Ga/Ir(111) surface alloy with 0.25 ML Ga in the top layer / r2SCAN+rVV10 (remark: the added element's arrangement is assumed) / WF: 5.32 eV
a-InGaO (In:Ga = 1:1), O atom (bonded to 2 In and 1 Ga; 2.73 Å from the defect) at interstitial H (charge -1; as H on metal; nearest metals In at 1.8 Å, Ga at 2.1 Å, In at 2.3 Å, Ga at 3.3 Å and In at 3.4 Å) / HSE06 on r2SCAN geometries (remark: such values missed their lab check; a learned potential made the glass; usually not the lowest form at this charge) / ¹⁷O quadrupolar coupling constant C_Q: 5.70 MHz